{"formula": "bare CoSi2(111), ending in a Si-Co-Si trilayer", "case": "surface Co atom (bonded to 7 Si, and to Nb of the adsorbate; 0.6 Å below the adsorbate-free surface's top heavy atom; one of 3 alike) beside reacted NbCl5 (split into Cl3Nb (on Co and Si) and 2 × Cl (on Si)), coverage 0.91 per nm²", "xc": "r²SCAN on r²SCAN+rVV10 geometries", "remark": "other products may be lower", "initial-state Bader charge of Co (no core hole) [e]": -0.99, "Bader charge on core-ionised Co, counting the hole's positive charge [e]": -0.72, "peak-to-peak variation of the initial-state cobalt 2p3/2 shift among like atoms [eV]": 0.24}
{"formula": "extra Co atom in amorphous SiO2 with one OH group per six Si", "case": "q = 0, ensemble mean over amorphous models, lowest-energy site in each", "xc": "DFT-r2SCAN", "remark": "the glass is a bond-switching model", "electrons lost by Co according to Bader charge analysis [e]": 1.26, "net spin moment [μ_B]": 3}
{"formula": "cobalt interstitial in hydrogenated SiCN glass, 39 at.% hydrogen", "case": "in charge state +1, mean value across supercells", "xc": "DFT-r2SCAN", "remark": "the glass is a bond-switching model", "Bader net charge qB of Co at the top of the migration barrier [e]": 0.66}
{"formula": "bare α-Al2O3(0001)", "case": "Co atom (bonded to 5 C and Co, and to Al of the surface) of intact adsorbed dicobalt hexacarbonyl tert-butylacetylene, coverage 0.73 per nm²", "xc": "r²SCAN on r²SCAN+rVV10 geometries", "remark": "a bond of the surface opens", "initial-state Bader charge of Co (no core hole) [e]": 0.55}
{"formula": "pristine Co(0001)", "case": "surface Co atom (bonded to H and 9 Co, and to C of the adsorbate; 0.1 Å above the adsorbate-free surface's top heavy atom) beside intact adsorbed AlEt3, at a coverage of 1.19/nm²", "xc": "r²SCAN on r²SCAN+rVV10 geometries", "remark": "partly dissociated, with a bond stretched by over 18%; at best metastable, as a reacted form is lower", "initial-state Bader charge of Co (no core hole) [e]": 0.07, "Bader charge on core-ionised Co, counting the hole's positive charge [e]": -0.04, "local spin magnetic moment on Co in the ground state [μ_B]": 1.80, "local spin moment of Co in the presence of the core hole [μ_B]": 0.50}
{"formula": "Co atom dissolved interstitially in amorphous Ge2As3Se5", "case": "q = +2, ensemble mean over amorphous models, lowest-energy site in each", "xc": "DFT-r2SCAN", "remark": "a learned potential made the glass; the guest binds to a flaw of the glass in some cells", "electrons lost by Co according to Bader charge analysis [e]": 0.53, "net spin moment [μ_B]": 1}
{"formula": "tetragonal Al3Ru2", "sg": "I4/mmm", "case": "Co diffusion by exchange with a vacancy, on the Ru sublattice, in a pair with one Ru vacancy", "xc": "DFT-r2SCAN", "q_Bader(Co) at the transition state [e]": -1.96, "m_Co at the TS [μ_B]": 0, "V_rel (saddle point) [Å^3]": 0.0, "d_min(Co-Al) at the TS [Å]": 2.45, "d_min(Co-Ru) at the TS [Å]": 3.01}
{"formula": "orthorhombic TiSi2", "sg": "Cmcm", "case": "Co diffusion by exchange with a vacancy, Si-site substitution plus Si vacancy, a < c < b cell convention", "xc": "DFT-r2SCAN", "q_Bader(Co) at the transition state [e]": -0.10, "m_Co at the TS [μ_B]": 1.64, "V_rel (saddle point) [Å^3]": -6.5, "d_min(Co-Si) at the TS [Å]": 2.47, "d_min(Co-Ti) at the TS [Å]": 2.55}